Simulation summary

[HSE06] Y2Cu6Al (space group P-3m1): density of states within about 0.4 eV of the Fermi energy = 0.382 states/eV per atom
[vdW-DF3-opt1] BaPtZn (space group P63/mmc), Sr substituting for Ba, 1 in 8 (remark: doubtful): density of states within about 0.4 eV of the Fermi energy = 0.394 states/eV per atom